First-principles data

- TiNbRe2 [Fm-3m]: r2SCAN meta-GGA K0 261 GPa
- CdInSbTe [Pca21, #29]: r²SCAN+rVV10 K0 43 GPa